Computed values

crystal; space group; system; functional; remark; mean electron effective mass [m_e]
PbGeO3; Pmmn; -; HSE06; -; 0.42
Ba2SrTi3O9; Cm; sheared by +1.5% between the [001] and [100] axes; PBEsol; -; 0.72
Sr2NCl; R-3m; on the lattice of Ca2NCl; PBEsol; -; 0.41
CdMg2ZnTe4; Pmm2; -; AM05; -; 0.13
Pb2ZrO2Se2; I4/mmm; +2% uniaxial strain along [110]; PBEsol; -; 0.25
Ga6PAs5; C2; +2% uniaxial strain along [100]; r2SCAN; -; 0.06
BeAl2SiN4; I-42m; -; MS1; -; 0.37
In2Al4PSb5; Cm; -; r2SCAN; -; 0.10
Tl2NiCl5; I4mm; -; r2SCAN; -; 1.91
Nb3TeI7; P3m1; -; TASK; -; 1.14
B7NP6; I-4m2; +3% (001) biaxial strain, out-of-plane dimension fixed; r2SCAN; -; 0.35
C8H18N2Se4; C2/m; in the C8H18N2S4 lattice; r2SCAN+rVV10; -; 1.39
MgCN2; R-3m; uniaxially strained by -3% along [0001]; PBEsol; -; 0.97
PSnF7; P-1; -; r2SCAN+rVV10; doubtful; 1.28
SiCl2F3I; Cmce; at 0.5 GPa; r2SCAN+D4+SOC; -; 1.69
NaAlSiO4; I-4; -; PBEsol; -; 0.48